DFT results

rev-vdW-DF2 run on TaWS2Se2 (P3m1) finished: density of states N(E) averaged over approximately EF ± 0.4 eV = 0.374 states/eV per atom
PBE run on Ti3Ta3Al2C4 (P-3m1), Zr on the Ta site (6-fold site), 1 in every 12 substituted finished: density of states N(E) averaged over approximately EF ± 0.4 eV = 0.309 states/eV per atom
r²SCAN run on WTiC2 (P-6m2) finished: density of states N(E) averaged over approximately EF ± 0.4 eV = 0.364 states/eV per atom
PBEsol run on Si2CGe (P-4m2), under -1% of biaxial strain in the (001) plane (on the ordered crystal's own axes) finished: density of states N(E) averaged over approximately EF ± 0.4 eV = 0.204 states/eV per atom
r²SCAN run on ZrTaB4 (P6/mmm), neutral O in an interstitial position, 24-atom supercell finished: density of states N(E) averaged over approximately EF ± 0.4 eV = 0.192 states/eV per atom
PBEsol+D3(BJ) run on RbNa (Pm-3m) finished: density of states N(E) averaged over approximately EF ± 0.4 eV = 0.605 states/eV per atom, orientationally averaged unscreened plasma frequency = 3.456 eV, direction-averaged ρλ = 27.77 10⁻¹⁶ Ω m²
revTPSS run on In2GaTe2Se (P3m1), Pb substituting for In (next to 6 Te), 25% Pb finished: density of states N(E) averaged over approximately EF ± 0.4 eV = 0.326 states/eV per atom
PBEsol run on Li2ZnGe (F-43m), In on the Zn site, 1 in every 8 substituted (remark: doubtful) finished: density of states N(E) averaged over approximately EF ± 0.4 eV = 0.159 states/eV per atom
GFN1-xTB (tight binding) run on Ge3C (P3m1), neutral C vacancy, 36-atom supercell finished: density of states N(E) averaged over approximately EF ± 0.4 eV = 0.221 states/eV per atom
PBE run on Ag3In (Fmmm) finished: density of states N(E) averaged over approximately EF ± 0.4 eV = 0.282 states/eV per atom
revPBE run on Fe2Co3Ni3 (P4mm), Ru on the Fe site (next to 4 Co and 8 Ni), doped with 25% ruthenium finished: density of states N(E) averaged over approximately EF ± 0.4 eV = 1.018 states/eV per atom, spin polarization near the Fermi level = -31.83 %, total spin moment ms of the cell = 21.48 μ_B, highest spin moment of any atom = 2.859 μ_B
WC run on GaNb4Se8 (F-43m), neutral Ga-on-Nb antisite, 26-atom cell finished: density of states N(E) averaged over approximately EF ± 0.4 eV = 0.454 states/eV per atom